At the harmonic transition-state theory on rev-vdW-DF2 level, the surface step WO₂Cl₂* + Si* → WO₂Cl* + SiCl* on the (110) face of tungsten (remark: this method missed its lab check on barriers) shows a log10 of the backward rate constant in s⁻¹ (300 °C, per site at unit coverages) of 7.2.
According to harmonic transition-state theory on RPBE//rev-vdW-DF2, CH₃CH₂C* → CH₃CHC* + H* on the Si-terminated tetragonal MoSi₂(112) surface (remark: the surface itself rearranges) has a log10 of the backward rate constant in s⁻¹ (300 °C, per site at unit coverages) of 5.2.
According to harmonic transition-state theory on rev-vdW-DF2, Al(C₂H₅)₃* + IrF₆* -> Al(C₂H₅)₃F* + IrF₅* on Al/Ir-terminated IrAl (110) (remark: this method missed its lab check on barriers; a bond is so stretched that an adsorbate may be little more than its pieces; the barrier may be far too high, as the path may not begin at the reactant's lowest pose; only an estimate, as no saddle converged) has a log10 of the backward rate constant in s⁻¹ (300 °C, per site at unit coverages) of -16.5.
At the harmonic transition-state theory on RPBE//rev-vdW-DF2 level, Mo(NH₃)(CO)₃* dissociation to Mo(NH₃)(CO)₂* + CO* on β-Mo₂N(001) (Mo/N termination) (remark: the surface itself rearranges; only an estimate, as no saddle converged) shows a log10 of the backward rate constant in s⁻¹ (300 °C, per site at unit coverages) of 5.5.